First-principles data

crystal, symmetry, system, theory, substitution energy [eV]
Zr2PtSi2, #127, "Au_Pt, 1 out of 6", r²SCAN, 1.61
Zr3Ir2NiZnAl2, #8, "Ta_Zr (site 1 of 2), 1 out of 9", r²SCAN, 0.88